{"compound": "P-segregated Ru(0001)/wz-AlN(000-1) coincidence interface, N-terminated", "system": "0.76 nm² of interface per solute atom, surface cell ratio 4:3, relative rotation 30°, residual AlN strain 0.5% / 0.5%", "method": "DFT (r2SCAN)", "remark": "not checked against measurements; an idealized interface, with no sites tried inside the AlN; includes a transfer of charge that parted faces wouldn't have", "fracture-surface segregation energy of a solute from a substitutional site in bulk Ru to the AlN fracture surface, negative if bound [eV]": -3.17}